Formula & Space group & Method & Volume [Å³/atom] \\
\hline
B$_{34}$O$_9$S$_{28}$ & R3 & r2SCAN+rVV10 & 13.7 \\
MoW$_2$O$_7$ & P1 & r2SCAN+U+rVV10 & 11.8 \\
ScNiO$_2$ & R$\bar{3}$m & r2SCAN+U & 12.8 \\
NbNiAg$_3$O$_5$ & C2/m & r2SCAN+U & 12.5 \\
In$_5$Ge$_3$ & P2$_1$/c & DFT-r2SCAN & 25.6 \\
Bi$_2$TlRb$_2$F$_{10}$ & Pmmm & DFT-r2SCAN & 17.2 \\
GeSi$_2$Se$_6$ & C2/c & r2SCAN+rVV10 & 27.2 \\
ordered Sc$_{0.2}$Ga$_{0.8}$N & R3m & DFT-r2SCAN & 11.3 \\